First-principles data

monoclinic Ga$_{3}$Al$_{3}$P$_{4}$As$_{2}$ in Cm, No. 8, neutral antisite P on the Al sublattice (PAl) (next to 1 As and 3 P), 36-atom supercell, referenced to the pure elements | DFT-LDA (remark: doubtful: it includes the strain energy of another functional's geometry) | defect formation energy 2.8 eV